DFT results

| compound | space group | system | theory | remark | result | measured |
|---|---|---|---|---|---|---|
| monoclinic C₈H₁₈N₂Te₄ | C2/m | - | PBEsol | - | calculated electronic band gap 0.92 eV | - |
| tetragonal BiLa₄SbS₄ | P4/mmm | - | HSE06 | - | density of states within about 0.2 eV of the Fermi energy 0.483 states/eV per atom | - |
| cubic VBaSe₃ | Pm-3m | - | r2SCAN | - | net spin moment 0.24 Bohr magnetons per atom | - |
| Pb7S3Se3Te | R3m | +2% biaxial strain in the (0001) plane | HSE06 | - | calculated electronic band gap 0.70 eV | - |
| tetragonal zinc(II) sulfide | P4₂/mnm | - | PBEsol | - | elastic stiffness coefficient c13 55.82 GPa; elastic stiffness coefficient c33 138.4 GPa; elastic stiffness coefficient c44 26.34 GPa; GH 22.82 GPa; isotropic Young's modulus in the Voigt–Reuss–Hill (VRH) scheme 61.96 GPa | ZnS (phase not stated): shear modulus 33 GPa (ceramic, 293 K, polycrystal average computed from measured single-crystal data), Young's modulus 76 GPa |
| cubic AlV₃ | Pm-3n | - | PBEsol | - | formation energy -0.13 eV/atom | - |
| trigonal ZnHg₂CdS₄ | P3m1 | - | optPBE-vdW | doubtful: the gap is so narrow that the bands may be crossed or inverted | calculated electronic band gap 0.07 eV | - |
| tetragonal TaHfBa₂O₆ | P4/mmm | +2% biaxial strain in the (110) plane | r2SCAN | - | unit-cell parameter a 5.866 angstrom; cell parameter along the c axis 4.213 angstrom; calculated density 8.368 g cm⁻³; average nearest-neighbor distance 2.233 angstrom; minimum distance from O to its nearest neighbors 2.007 angstrom; longest O bond length in the first coordination shell 2.132 angstrom | - |
| rhombohedral CdCr₂C | R3m | - | rMS-RPBEl | - | density of states within about 0.2 eV of the Fermi energy 0.719 states/eV per atom; average band velocity magnitude at EF 2.574 10⁵ m/s; spin polarization near the Fermi level 37.77 %; largest single-site spin moment (m_max) 1.373 Bohr magnetons | - |
| orthorhombic CuSe₂F | C222₁ | - | HSE06 | - | calculated electronic band gap 0.00 eV | - |
| rhombohedral Al₂Au₂C₃ | R3m | at 3 GPa | PBEsol | doubtful: the average over energy may be far from the value at the Fermi level itself, and can even change the other way | density of states within about 0.2 eV of the Fermi energy 0.415 states/eV per atom | - |
| orthorhombic Cu₂Rh | Cmcm | - | LDA | - | density of states within about 0.2 eV of the Fermi energy 1.030 states/eV per atom | - |
| monoclinic BiSbSe₃ | C2/m | - | LDA | - | density of states within about 0.2 eV of the Fermi energy 0.097 states/eV per atom; GH 19.97 GPa; isotropic Young's modulus in the Voigt–Reuss–Hill (VRH) scheme 52.07 GPa; ν_VRH 0.303; longitudinal sound speed in the polycrystalline material 3.178 km s⁻¹; speed of sound (shear waves, polycrystal) 1.688 km s⁻¹ | - |
| triclinic C₆H₁₂Se₂ | P-1 | - | r2SCAN+D3(BJ) | - | volume 10.3 Å3/atom | - |
| monoclinic ordered Si₂.₅Sn₁.₅C | Cm | at 5 GPa | OFR2 | - | density of states within about 0.2 eV of the Fermi energy 0.185 states/eV per atom | - |
| rhombohedral MnCr₃Se₈ | R-3m | - | OFR2 | - | density of states within about 0.4 eV of the Fermi energy 0.514 states/eV per atom; spin polarization near the Fermi level 61.48 %; largest single-site spin moment (m_max) 3.095 Bohr magnetons | - |
| orthorhombic Os₄Sr₂GeP₃ | Amm2 | - | PBEsol | - | formation energy -0.57 eV/atom | - |
| hexagonal Ag₃Pt | P6₃/mmc | started as Cmcm | HSE12+SOC | - | calculated electronic band gap 0.00 eV | - |
| monoclinic ordered Sn₂.₅Si₀.₅Pb₂ | Cm | - | r2SCAN | - | volume 36.1 Å3/atom | - |
| orthorhombic CdCa₃O₄ | Pmmm | - | r2SCAN+rVV10 | doubtful: it includes the strain energy of another functional's geometry | formation energy -2.82 eV/atom | - |
| Lu5N3O3 | Pmm2 | - | PBEsol | - | calculated smallest valence-to-conduction band gap at the same k-point 2.407 eV | - |
| rhombohedral CrKF₆ | R-3 | spins up-up-down | LDA | - | calculated electronic band gap 0.00 eV | - |
| monoclinic ordered PdSe₀.₅S₁.₅ | P2₁ | - | LDA | doubtful: it includes the strain energy of another functional's geometry | formation energy -0.36 eV/atom | - |
| rhombohedral Sn₂ScNaO₆ | R3 | - | PBEsol | doubtful | orientationally averaged effective hole mass (harmonic average) 3.313 mₑ | - |